Computed values

compound  space group  system  theory  remark  distance from the N atom to its nearest neighbour, S (charge +3) [Å]  displacement of the N atom from the lattice site (charge +3) [Å]  distance from the N atom to its nearest neighbour, S (charge +2) [Å]  displacement of the N atom from the lattice site (charge +2) [Å]  distance from the N atom to its nearest neighbour, Cd (charge 0) [Å]  displacement of the N atom from the lattice site (charge 0) [Å]
wurtzite CdS  P63mc, hexagonal  N substitutional on S  r2SCAN+rVV10  this charge state isn't settled  1.59  2.48  1.68  1.37  2.19  0.03